Calculated properties

DFT-PBEsol gives monoclinic KAgAsCl₆ (space group C2) a computed energy gap of 0.00 eV.
r2SCAN+SOC predicts that BaCa3S4 (space group P4/mmm) (at 2 GPa) has a computed energy gap of 2.32 eV.
DFT-HSE06 gives MgCd3Te3Se (space group R3m) a computed energy gap of 1.82 eV.
DFT-HSE06 predicts that tetragonal MoRuHg (space group I4mm) has a computed energy gap of 0.00 eV.
DD-PBE0 predicts that cubic TlPN₂ (space group Fd3̄m) has a computed energy gap of 1.91 eV.
DFT (LDA) gives orthorhombic Ga₂Al₅P₇ (space group Imm2) a computed energy gap of 1.41 eV.
OFR2 gives monoclinic WNbS₂TeSe (space group Pm) a computed energy gap of 0.00 eV.
HISS gives trigonal AgIn₂SnBi (space group P3m1) a computed energy gap of 0.00 eV.